compound & space group & case & theory & remark & ΔE relative to the Pmm2 configuration [meV/atom] \\
\hline
double perovskite ScBa$_2$TaO$_6$ & - & P4/mmm order with 100% unlike pairs & SevenNet-0 (machine-learned potential) & - & -54.43 \\
Ba2HfTiO6 & Fm-3m & - & PET-OMAD-S (machine-learned potential) & doubtful: the cells may differ in a second way, such as a distortion that only some of them made, so their differences needn't come from the stated change & -4.611 \\
Pb$_2$ZrSnO$_6$ & No. 107 & - & HSE06 hybrid DFT & doubtful: it includes the strain energy of another functional's geometry & -12.21 \\
In$_4$P$_2$AsSb & No. 121 & - & r2SCAN meta-GGA & - & -0.766 \\
In$_2$SbAs & No. 115 & P-4m2 order with 67% unlike pairs & DFT (PBEsol) & doubtful: it includes the strain energy of another functional's geometry & 2.432 \\
ScInN$_2$ & No. 123 & - & DFT (PBEsol) & - & 25.06 \\
TlGaPAs & No. 119 & - & PBEsol+D3 & doubtful: it includes the strain energy of another functional's geometry & 1.219 \\
InGaAsSb & No. 119 & - & DFT (PBE) & - & 3.484 \\